Calculated properties

hybrid DFT (HSE06) run on Heusler UNi₂In, biaxial ε_∥ = +3.6%, (001) plane finished: theoretical band gap = 0.00 eV [experiment: unstrained UNi2In (MnCu2Al type, Fm-3m): band gap = 0 eV (a metal, no gap)]
DFT (PBEsol) run on CaMnAu₂ intermetallic in Fm-3m finished: net magnetic moment = 1.08 μB per atom